First-principles data

cubic AsCdNa in F-43m / DFT (r2SCAN) / formation energy -0.5 eV/atom
WMo2AlC2 in P63/mmc / DFT (r2SCAN) / formation energy 0.0 eV/atom
orthorhombic CaMn4P4Sr in Cmmm / DFT-PBEsol / formation energy -0.8 eV/atom
Ga3Al2P4Sb in R3m / r2SCAN+rVV10 / formation energy -0.5 eV/atom
monoclinic CdMg2SSe3Zn in Cm / DFT (r2SCAN) / formation energy -1.2 eV/atom
monoclinic As5Ca4Sn3 in Cm / r2SCAN+SOC / formation energy -0.7 eV/atom
orthorhombic C4Mo2TiW in Pmm2 / SCAN+rVV10 (remark: doubtful: it includes the strain energy of another functional's geometry) / formation energy -0.1 eV/atom
rhombohedral As3Bi4Ga2In5 in R3m / DFT-PBEsol / formation energy 0.0 eV/atom
trigonal Br6RuZr in P31m / rVV10 / formation energy -1.2 eV/atom
cubic AlTaTiW in F-43m / hybrid DFT (HSE06) / formation energy -0.2 eV/atom
orthorhombic lanthanum copper oxysulfide in Cmme / DFT-PBEsol / formation energy -2.1 eV/atom
CsTlIn2Cl4 in P2/m / PET-OMat-S (machine-learned potential) / formation energy -1.3 eV/atom
hexagonal BiCuO2 in P6_3/mmc / SevenNet-l3i5+D3(BJ) (machine-learned potential) / formation energy -0.8 eV/atom
monoclinic GeO9Si3Sn in C2 / MACE-MPA-0 (machine-learned potential) / formation energy -2.4 eV/atom
trigonal Hg3Se2Te in P3m1 / r2SCAN-L / formation energy -0.1 eV/atom
monoclinic BiNbO6Sr2 in C2/m / MACE-MPA-0 (machine-learned potential) / formation energy -2.6 eV/atom